Calculated properties

crystal & symmetry & theory & result \\
\hline
V4SiSb2 & No. 140 & r2SCAN meta-GGA & magnitude of the spin contribution to the vanadium magnetic moment in the presence of SOC 1.49 μ_B \\
BaLa2Rh9 & R-3m & r2SCAN meta-GGA & unscreened plasma energy of the conduction electrons 3.45 eV; minimum unscreened ħω_p over polarizations 2.90 eV; lowest bulk plasmon energy 10.42 eV; localized surface plasmon resonance quality factor −ε1/ε2 at 633 nm 0.36; absorptance averaged over the solar spectrum in the opaque limit 35 %; visible light transmittance of a 10 nm film 19 % \\